Simulation summary

compound	space group	method	mean Bader basin volume (Na) [Å³]	mean Bader basin volume (Hf) [Å³]	mean Bader basin volume (O) [Å³]
Na6HfO5	I4mm	r2SCAN	8.6	11.5	18.9